## MgAu$_2$PbSn$_2$ (R3m, rhombohedral), substitutional Ge impurity at the Sn site (Ge$_{Sn}$) (3-fold site), dopant: Ge, 12.5%
DFT-PBEsol results
a: 4.566 Å
lattice constant c: 23.90 Å
average distance from the impurity site to the 3 nearest atoms: 2.658 Å
ΔV$_{atom}$/V$_{atom}$: -1.181 %

## w-boron nitride, substitutional Ti impurity at the B site (Ti$_{B}$), sublattice concentration 1/24
DFT-PBE results
a: 2.596 Å
lattice constant c: 4.255 Å
average distance from the impurity site to the 4 nearest atoms: 1.889 Å
ΔV$_{atom}$/V$_{atom}$: 4.184 %

## In3Al3P4As2 (Cm)
DFT-PBEsol results
a: 15.03 Å
unit cell dimension b: 4.055 Å
lattice constant c: 9.660 Å

## WMoN$_2$ (P6$_3$/mmc, hexagonal)
DFT-PBEsol results
a: 2.838 Å
lattice constant c: 11.37 Å

## InGa$_6$As$_2$Sb$_5$ (R3m, rhombohedral), substitutional Cd impurity at the Ga site (Cd$_{Ga}$) (site 6 of 6), dopant: Cd, 16.7%
DFT-PBEsol results
a: 4.252 Å
lattice constant c: 75.42 Å
average distance from the impurity site to the 4 nearest atoms: 2.775 Å
ΔV$_{atom}$/V$_{atom}$: 1.530 %

## CuTi$_2$S$_4$ (I4$_1$/amd, tetragonal)
DFT-PBEsol results
a: 6.978 Å
lattice constant c: 9.887 Å

## Pb$_4$S$_3$Se (I4/mmm, tetragonal)
DFT-PBE results
a: 6.076 Å
lattice constant c: 12.09 Å

## Y$_4$Ge$_3$ (I$\bar{4}$3d, cubic), substitutional As impurity at the Ge site (As$_{Ge}$), dopant: As, 16.7%
DFT-r2SCAN results
a: 8.820 Å
average distance from the impurity site to the 8 nearest atoms: 3.070 Å
ΔV$_{atom}$/V$_{atom}$: -0.832 %